GGA-PBEsol predicts that Cd2Mg3S3Se2 (No. 44) (biaxial ε_∥ = +1.6%, (010) plane) has a CBM effective mass of 0.18 m0.